Calculated properties

PbAs₂S₄ [Pnma], at 8 GPa by LDA -> hole effective mass (harmonic mean over directions) 0.527 mₑ
pyrite-type HAlO₂, +2.4% uniaxial strain along [001], other dimensions held by r²SCAN -> hole effective mass (harmonic mean over directions) 1.130 mₑ, strain energy 5.305 meV atom⁻¹, uniaxial stress (tension positive) 10.13 GPa
Ge₅Si₉ [R3m] by GGA-PBE -> hole effective mass (harmonic mean over directions) 0.158 mₑ, Hill-averaged shear modulus G_H 57.50 GPa, E_VRH 138.6 GPa, elastic modulus C11 162.7 GPa, elastic modulus C12 41.15 GPa
YAlN2 [R-3m] by GGA-PBE -> hole effective mass (harmonic mean over directions) 0.443 mₑ, Hill-averaged shear modulus G_H 87.39 GPa, E_VRH 226.7 GPa, elastic modulus C11 328.2 GPa, elastic modulus C12 133.4 GPa
Cd5ZnS6 [R3], -3% biaxial strain in the (0001) plane by GGA-PBE -> hole effective mass (harmonic mean over directions) 0.367 mₑ
Cs₂SiCl₂F₄ [I4/mmm], +1% biaxial strain in the (110) plane by GGA-PBEsol -> hole effective mass (harmonic mean over directions) 2.142 mₑ, strain energy -0.054 meV atom⁻¹, average in-plane normal stress (+ tensile, − compressive) 0.166 GPa
LiMgAs [Pnma] by GGA-PBEsol -> hole effective mass (harmonic mean over directions) 0.301 mₑ, Hill-averaged shear modulus G_H 35.75 GPa, E_VRH 85.52 GPa
ScLiSTe [Pmm2] by r²SCAN (remark: doubtful: the gap is so narrow that the bands may be inverted) -> hole effective mass (harmonic mean over directions) 0.630 mₑ
Zn4SSeTe2 [P3m1] by GGA-PBE -> hole effective mass (harmonic mean over directions) 0.205 mₑ
MgCdSn₂O₆ [R3], +1.5% biaxial strain in the (10-10) plane, other dimensions held by PBEsol+D3 -> hole effective mass (harmonic mean over directions) 2.217 mₑ
Sb₃AsSe₃ [R3m], +1.2% uniaxial strain along [1-100] by LDA (remark: doubtful) -> hole effective mass (harmonic mean over directions) 0.717 mₑ
MgZn₃O₄ [Amm2], -3.6% biaxial strain in the (010) plane, other dimensions held by SCAN -> hole effective mass (harmonic mean over directions) 0.736 mₑ
Ga₂SeS [P6̄m2], -3.6% biaxial strain in the (0001) plane, other dimensions held by r2SCAN+rVV10 -> hole effective mass (harmonic mean over directions) 0.408 mₑ, strain energy 30.35 meV atom⁻¹, average in-plane normal stress (+ tensile, − compressive) -6.152 GPa
HfZr₃O₈ [Pmmm], on the lattice of HfTi3O8 by PW91 -> hole effective mass (harmonic mean over directions) 1.808 mₑ
BaSnTi₂O₆ [P4/mmm] by PBEsol+U (remark: doubtful) -> hole effective mass (harmonic mean over directions) 0.840 mₑ
SnGeN₂ [Ima2], +1% biaxial strain in the (001) plane, other dimensions held by GGA-PBE -> hole effective mass (harmonic mean over directions) 0.667 mₑ, strain energy 1.858 meV atom⁻¹, average in-plane normal stress (+ tensile, − compressive) 2.265 GPa
Ga₅Al₃N₈ [Cm], -1.5% uniaxial strain along [001] by GLLB-SC -> hole effective mass (harmonic mean over directions) 0.585 mₑ
Sc₄InB₂N₇ [Cm], +0.5% biaxial strain in the (001) plane by GGA-PBE -> hole effective mass (harmonic mean over directions) 0.627 mₑ, strain energy 0.369 meV atom⁻¹, average in-plane normal stress (+ tensile, − compressive) 1.145 GPa
HfTiSiGeO₈ [I4̄m2] by GGA-PBEsol -> hole effective mass (harmonic mean over directions) 2.445 mₑ
Mg₅ZnO₆ [C2/m], +3% shear strain between [001] and [010] by GGA-PBEsol (remark: doubtful) -> hole effective mass (harmonic mean over directions) 1.707 mₑ
Ag2VNbO6 [R3] by GGA-PBE (remark: doubtful) -> hole effective mass (harmonic mean over directions) 2.302 mₑ
BaCaSn₂O₆ [Imm2] by GGA-PBE (remark: doubtful) -> hole effective mass (harmonic mean over directions) 2.250 mₑ
Y6AlN7 [C2/m] by GGA-PBE -> hole effective mass (harmonic mean over directions) 0.396 mₑ, Hill-averaged shear modulus G_H 104.6 GPa, E_VRH 257.0 GPa, Poisson's ratio (Voigt–Reuss–Hill average) 0.229, longitudinal wave velocity of the polycrystalline aggregate 7.308 km/s
InGa₄AlN₆ [Cm], -2% biaxial strain in the (010) plane by GGA-PBEsol -> hole effective mass (harmonic mean over directions) 0.578 mₑ, strain energy 10.81 meV atom⁻¹, average in-plane normal stress (+ tensile, − compressive) -7.206 GPa